Simulation summary

| compound | space group | theory | result |
|---|---|---|---|
| monoclinic K1 Pd1 Tl1 | P21/m | DFT (r2SCAN) | nearest neighbours (Pd–Tl) 2.77 Å; nearest neighbours (K–Pd) 3.34 Å |
| orthorhombic In4 Mg1 Pd1 | Cmcm | DFT (r2SCAN) | interband ε2 (3 eV) 8.4; interband ε2 (5 eV) 3.8 |